HSE06 gives Mo on In's site next to interstitial F in bixbyite In2O3 (Ia-3) (charge 0, spin 1, on the In site with 6 O at a mean 2.19 Å, about C1 symmetry, nucleus: In with 6 O at 2.13 to 2.22 Å, 3.35 Å from the atom with the most spin) (remark: rough, as it's sensitive to the k-mesh; the isotropic part lacks core polarization) an isotropic ¹¹⁵In hyperfine coupling a of 81.1 MHz and an axial ¹¹⁵In hyperfine coupling b (A∥ = a + 2b) of 1.18 MHz.